Crystal, Space group, System, Method, Remark, Result
Ni2Mn3O8, C2/m, "(110) surface, ending in O over O and Ni", r²SCAN+U, -, local magnetic moment of the topmost Ni atoms 1.60 μ_B; local magnetic moment of the topmost Mn atoms 2.41 μ_B
Mg2V3O8, C2/m, "(100) surface, ending in Mg over 2 O", r²SCAN+U, -, local magnetic moment of the topmost V atoms 0.76 μ_B
(10-1) gadolinium orthosilicate surface, P2_1/c, terminated by O over 2 O, r²SCAN, -, local magnetic moment of the topmost Gd atoms 6.84 μ_B
(110) AgCuCrF6 surface, C2/c, "terminated by Cu (out of CuCrF) over 2 F (out of 3 F), F (out of 3 F), CrF (out of CuCrF) and F", r²SCAN+U, -, local magnetic moment of the topmost Cu atoms 0.60 μ_B; local magnetic moment of the topmost Cr atoms 2.38 μ_B
(011) U3Ni4Si4 surface, Immm, terminated by half a layer of U over Ni and Si, r²SCAN, -, local magnetic moment of the topmost U atoms 2.55 μ_B
(100) SrCaCrF7 surface, Pnma, terminated by F over CaF4, r²SCAN+U, -, local magnetic moment of the topmost Cr atoms 2.28 μ_B
(001) Tb4Fe3B6 surface, C2/m, terminated by half a layer of Fe over 2 Tb, r²SCAN, 4f moments left out, local magnetic moment of the topmost Fe atoms 2.96 μ_B
BiMnS2Cl, Pnma, "(001) surface, ending in Bi over SCl", r²SCAN, -, local magnetic moment of the topmost Mn atoms 4.29 μ_B
(001) GdPS surface, Pnma, terminated by S over S and Gd, r²SCAN, -, local magnetic moment of the topmost Gd atoms 6.98 μ_B
(100) AgFe(SeO3)2 surface, Pna2_1, "terminated by O over O, Se, O and Ag", r²SCAN+U, -, local magnetic moment of the topmost Fe atoms 3.83 μ_B
(10-10) hcp holmium surface, -, terminated by Ho over Ho, r²SCAN, 4f moments left out, local magnetic moment of the topmost Ho atoms 0.23 μ_B
(111) Mn3Pt surface, P-4m2, terminated by Mn3Pt over Mn3Pt, r²SCAN, -, local magnetic moment of the topmost Mn atoms 4.08 μ_B
(110) cobalt dihydroxide surface, C2/m, terminated by OH over Co, r²SCAN+U+rVV10, -, local magnetic moment of the topmost Co atoms 2.57 μ_B
Fe3Si4, C2/m, "(20-1) surface, ending in Si over Si and Fe", r²SCAN, -, local magnetic moment of the topmost Fe atoms 2.51 μ_B
(100) Heusler Co2FeGe surface, Fm-3m, terminated by half a layer of FeGe over 2 Co, r²SCAN, -, local magnetic moment of the topmost Fe atoms 3.13 μ_B; local magnetic moment of the topmost Co atoms 1.55 μ_B
black dioptase (CuSiO3), R-3, "(10-11) surface, ending in Cu over 2 O", r²SCAN, -, local magnetic moment of the topmost Cu atoms 0.52 μ_B